{"compound": "LiInMo3O8", "space_group": "P3m1", "method": "r2SCAN+U", "band gap pressure coefficient [meV/GPa]": 1.2, "calculated volume deformation potential of the band gap a_V [eV]": -0.21, "calculated direct band gap deformation potential ∂E_g,dir/∂ln V [eV]": -0.26, "hydrostatic bulk modulus [GPa]": 186}
{"compound": "CsCrP2O2Se4S", "space_group": "C2", "method": "r2SCAN+rVV10", "heat of formation [eV per atom]": -0.76}